First-principles data

crystal & symmetry & system & functional & remark & result \\
\hline
LuPt2B & P6222 & r2SCAN structure & PBEsol + Boltzmann transport with a constant mean free path & the same calculation in r2SCAN missed its lab check; the mean Hall coefficient's sign depends on the scattering that is assumed & initial slope dρ_H/dB of the ordinary Hall resistivity for B ∥ a at 295 K (negative if electron-like) 22.1 ×10⁻¹⁰ m³/C; low-field ordinary R$_{H}$ (295 K, H ∥ c) 13.3 ×10⁻¹⁰ m³/C; orientationally averaged weak-field ordinary Hall coefficient at 295 K 19.2 ×10⁻¹⁰ m³/C \\
tetragonal SrRu$_{2}$Ge$_{2}$ & I4/mmm, no. 139 & crystal structure from r2SCAN & LAK + Boltzmann transport with a constant relaxation time & the same calculation in r2SCAN missed its lab check on Hall coefficients for a constant mean free path; the mean Hall coefficient's sign depends on the scattering that is assumed & initial slope dρ_H/dB of the ordinary Hall resistivity for B ∥ a at 295 K (negative if electron-like) -5.17 ×10⁻¹⁰ m³/C; low-field ordinary R$_{H}$ (295 K, H ∥ c) 11.3 ×10⁻¹⁰ m³/C; orientationally averaged weak-field ordinary Hall coefficient at 295 K 0.305 ×10⁻¹⁰ m³/C \\
CrB-type YSi & Cmcm, no. 63 & r2SCAN cell and atomic positions, with b > a > c & HSE06 + Boltzmann transport with a constant mean free path & the same calculation in r2SCAN missed its lab check; so anisotropic that a polycrystal's value can lie far from the mean & initial slope dρ_H/dB of the ordinary Hall resistivity for B ∥ a at 295 K (negative if electron-like) 0.226 ×10⁻¹⁰ m³/C; weak-field ordinary Hall coefficient at 295 K with the magnetic field along the b axis 2.23 ×10⁻¹⁰ m³/C; low-field ordinary R$_{H}$ (295 K, H ∥ c) 0.620 ×10⁻¹⁰ m³/C; orientationally averaged weak-field ordinary Hall coefficient at 295 K 1.02 ×10⁻¹⁰ m³/C \\
9R Li & R$\bar{3}$m, no. 166 & - & r2SCAN + Boltzmann transport with electron-phonon scattering & this method missed its lab check on Hall coefficients for a constant mean free path & initial slope dρ_H/dB of the ordinary Hall resistivity for B ∥ a at 295 K (negative if electron-like) -1.34 ×10⁻¹⁰ m³/C; low-field ordinary R$_{H}$ (295 K, H ∥ c) -1.17 ×10⁻¹⁰ m³/C; orientationally averaged weak-field ordinary Hall coefficient at 295 K -1.28 ×10⁻¹⁰ m³/C; Hall mobility μ$_{H}$ limited by electron-phonon scattering (T = 295 K, from orientationally averaged quantities) 14 cm²/(V s) \\
tetragonal CaNi$_{4}$Sn$_{2}$ & I4/mcm, no. 140 & crystal structure from r2SCAN & HSE06 + Boltzmann transport with a constant relaxation time & the same calculation in r2SCAN missed its lab check on Hall coefficients for a constant mean free path; so anisotropic that a polycrystal's value can lie far from the mean & initial slope dρ_H/dB of the ordinary Hall resistivity for B ∥ a at 295 K (negative if electron-like) -0.775 ×10⁻¹⁰ m³/C; low-field ordinary R$_{H}$ (295 K, H ∥ c) -3.09 ×10⁻¹⁰ m³/C; orientationally averaged weak-field ordinary Hall coefficient at 295 K -1.55 ×10⁻¹⁰ m³/C \\
1T-NiTe$_{2}$ & P$\bar{3}$m1, no. 164 & crystal structure from r2SCAN & HSE06 + Boltzmann transport with a constant mean free path & the same calculation in r2SCAN missed its lab check; without dispersion, so weakly bound layers or chains may lie too far apart; a component's sign depends on the scattering that is assumed & initial slope dρ_H/dB of the ordinary Hall resistivity for B ∥ a at 295 K (negative if electron-like) -3.86 ×10⁻¹⁰ m³/C; low-field ordinary R$_{H}$ (295 K, H ∥ c) -4.07 ×10⁻¹⁰ m³/C; orientationally averaged weak-field ordinary Hall coefficient at 295 K -3.93 ×10⁻¹⁰ m³/C \\
monoclinic BaCuN & C2/c, no. 15 & crystal structure from r²SCAN, cell edges b, c, a in order of increasing length & LAK + Boltzmann transport with a constant relaxation time & the same calculation in r2SCAN missed its lab check on Hall coefficients for a constant mean free path; its Fermi surface is small, so slight doping could change this greatly; it has a gap, or nearly one, in some functional, so may be no metal; so anisotropic that a polycrystal's value can lie far from the mean & orientationally averaged weak-field ordinary Hall coefficient at 295 K -4340 ×10⁻¹⁰ m³/C \\
tetragonal SrAg$_{2}$Si$_{2}$ & I4/mmm, no. 139 & crystal structure from r2SCAN & PBEsol + Boltzmann transport with a constant mean free path & the same calculation in r2SCAN missed its lab check; a component's sign depends on the scattering that is assumed & initial slope dρ_H/dB of the ordinary Hall resistivity for B ∥ a at 295 K (negative if electron-like) -0.756 ×10⁻¹⁰ m³/C; low-field ordinary R$_{H}$ (295 K, H ∥ c) 0.001 ×10⁻¹⁰ m³/C; orientationally averaged weak-field ordinary Hall coefficient at 295 K -0.504 ×10⁻¹⁰ m³/C \\
cubic Ba$_{4}$Bi$_{3}$ & I$\bar{4}$3d, no. 220 & crystal structure from r2SCAN & r2SCAN + SOC + Boltzmann transport with a constant mean free path & the same calculation in r2SCAN missed its lab check; without dispersion, so weakly bound layers or chains may lie too far apart & ordinary Hall effect (OHE) coefficient at 295 K (weak field, negative for electrons) 26.5 ×10⁻¹⁰ m³/C \\
cubic HfSb & P2$_{1}$3, no. 198 & crystal structure from r2SCAN & r2SCAN + Boltzmann transport with a constant mean free path & this method missed its lab check; the mean Hall coefficient's sign depends on the scattering that is assumed; the bands' parts of the mean Hall coefficient nearly cancel, so unequal scattering could change even its sign & ordinary Hall effect (OHE) coefficient at 295 K (weak field, negative for electrons) 1.01 ×10⁻¹⁰ m³/C \\
monoclinic Ba$_{3}$Cd$_{2}$Sb$_{4}$ & C2/m, no. 12 & crystal structure from r²SCAN, cell edges b, c, a in order of increasing length & LAK + Boltzmann transport with a constant mean free path & the same calculation in r2SCAN missed its lab check; without dispersion, so weakly bound layers or chains may lie too far apart; its Fermi surface is small, so slight doping could change this greatly; so anisotropic that a polycrystal's value can lie far from the mean & orientationally averaged weak-field ordinary Hall coefficient at 295 K 108 ×10⁻¹⁰ m³/C \\
tetragonal CaIn & I4/mmm, no. 139 & crystal structure from r2SCAN & r2SCAN + Boltzmann transport with a constant relaxation time & this method missed its lab check on Hall coefficients for a constant mean free path; a component's sign depends on the scattering that is assumed; so anisotropic that a polycrystal's value can lie far from the mean & initial slope dρ_H/dB of the ordinary Hall resistivity for B ∥ a at 295 K (negative if electron-like) 0.823 ×10⁻¹⁰ m³/C; low-field ordinary R$_{H}$ (295 K, H ∥ c) -0.630 ×10⁻¹⁰ m³/C; orientationally averaged weak-field ordinary Hall coefficient at 295 K 0.339 ×10⁻¹⁰ m³/C \\
ZrCu4Ag & F-43m & r2SCAN structure & PBEsol + Boltzmann transport with a constant relaxation time & the same calculation in r2SCAN missed its lab check on Hall coefficients for a constant mean free path; the mean Hall coefficient's sign depends on the scattering that is assumed & ordinary Hall effect (OHE) coefficient at 295 K (weak field, negative for electrons) -0.351 ×10⁻¹⁰ m³/C \\
orthorhombic La$_{2}$CuGe$_{6}$ & Amm2, no. 38 & r2SCAN-optimized geometry with lattice parameters b < a < c & r2SCAN + SOC + Boltzmann transport with a constant relaxation time & the same calculation in r2SCAN missed its lab check on Hall coefficients for a constant mean free path; so anisotropic that a polycrystal's value can lie far from the mean & initial slope dρ_H/dB of the ordinary Hall resistivity for B ∥ a at 295 K (negative if electron-like) 4.19 ×10⁻¹⁰ m³/C; weak-field ordinary Hall coefficient at 295 K with the magnetic field along the b axis 11.5 ×10⁻¹⁰ m³/C; low-field ordinary R$_{H}$ (295 K, H ∥ c) 2.80 ×10⁻¹⁰ m³/C; orientationally averaged weak-field ordinary Hall coefficient at 295 K 6.18 ×10⁻¹⁰ m³/C \\
AuCu3-type YSn$_{3}$ & Pm$\bar{3}$m, no. 221 & crystal structure from r2SCAN & r2SCAN + Boltzmann transport with a constant relaxation time & this method missed its lab check on Hall coefficients for a constant mean free path; the mean Hall coefficient's sign depends on the scattering that is assumed & ordinary Hall effect (OHE) coefficient at 295 K (weak field, negative for electrons) -0.320 ×10⁻¹⁰ m³/C \\
D019 MoIr$_{3}$ & - & crystal structure from r2SCAN & r2SCAN + Boltzmann transport with a constant relaxation time & this method missed its lab check on Hall coefficients for a constant mean free path; a component's sign depends on the scattering that is assumed & initial slope dρ_H/dB of the ordinary Hall resistivity for B ∥ a at 295 K (negative if electron-like) 2.10 ×10⁻¹⁰ m³/C; low-field ordinary R$_{H}$ (295 K, H ∥ c) 4.01 ×10⁻¹⁰ m³/C; orientationally averaged weak-field ordinary Hall coefficient at 295 K 2.74 ×10⁻¹⁰ m³/C \\